When a neutral Cd-on-Mg antisite (site 1 of 3) in Mg6CdZnS8 (space group P4/mmm) (32-atom cell) is calculated with RS-DDH, the calculated max. energy gap near EF is 1.472 eV and the calculated HOMO-LUMO gap is 1.472 eV.

We ran LAK on Hf3TiSe8 (space group #164) (remark: doubtful: it includes the strain energy of another functional's geometry) and found that its formation enthalpy is -1.39 eV/atom.

When the Li_i× defect in MoReS3Te (space group #6) (24-atom cell) is calculated with r2SCAN+rVV10, the maximum atomic displacement in the host lattice is 0.128 Å.

We ran DFT-r2SCAN on MgHf2In3 (space group P4/mmm) and found that its density of states within about 0.2 eV of the Fermi energy is 0.415 states/eV per atom.

When the (11-20) surface of Ta2NbWC2 (space group P3m1) (7.7 Å film) is calculated with DFT-PBEsol, the density of states within about 0.2 eV of the Fermi energy is 0.706 states/eV per atom.

When Hf6CrPb2 (space group #189) is calculated with rSCAN, the density of states within about 0.4 eV of the Fermi energy is 0.767 states/eV per atom.

We ran DFT-HSE06 on the (110) MgPtPdAl surface (space group #216) (4.4 Å film) (remark: doubtful: it includes the strain energy of another functional's geometry) and found that its surface energy per unit area is 1.20 J m⁻².

We ran DFT-r2SCAN on a neutral S vacancy (site 3 of 3) in Pt2S3 (space group R-3m) (40-atom cell) (remark: doubtful: the average over energy may be far from the value at the Fermi level itself, and can even change the other way) and found that its density of states within about 0.4 eV of the Fermi energy is 0.192 states/eV per atom.

We ran DFT-r2SCAN on the Ta_Zr defect in ZrFeCoIn (space group #216) (12.5% Ta) and found that its lattice parameter a is 6.200 Å, its average bond length at the dopant site (8 nearest neighbors) is 2.623 Å and its volumetric strain based on volume per atom is -0.802 %.

When the (001) MgCo4Ge6 surface (space group #121) (8.6 Å film) is calculated with vdW-DF3-opt2 (remark: doubtful: the average over energy may be far from the value at the Fermi level itself, and can even change the other way), the density of states within about 0.2 eV of the Fermi energy is 0.402 states/eV per atom.

We ran rVV10 on a sheet of SnO (space group Pca21) (2 layers) and found that its CBM depth below vacuum is 3.00 eV. Experimentally, SnO (P4/nmm) has an electron affinity of 3.8 eV (printed film about 4 nm thick, UPS).

When the (001) surface of Ba3CaMg (space group Cmcm) (9.3 Å film) is calculated with SCAN+rVV10 (remark: doubtful: it includes the strain energy of another functional's geometry), the surface energy per unit area is 0.40 J m⁻².

When a neutral W vacancy (next to 5 Mo and 3 W) in W4Mo3 (space group R3m) (28-atom cell) is calculated with DFT-r2SCAN, the mean radial displacement of the defect's first coordination shell (positive outward) is -0.009 Å and the maximum atomic displacement in the host lattice is 0.034 Å.

We ran DFT-HSE06 on CdHg5Te6 (space group #1) and found that its calculated HOMO-LUMO gap is 0.124 eV.

We ran DFT-HSE06 on W2S2SeTe (space group P3m1) and found that its calculated max. energy gap near EF is 0.285 eV and its calculated HOMO-LUMO gap is 0.285 eV.

We ran optB88-vdW on Cr5Ir (space group P4/mmm) and found that its net magnetization is 0.17 Bohr magnetons per atom.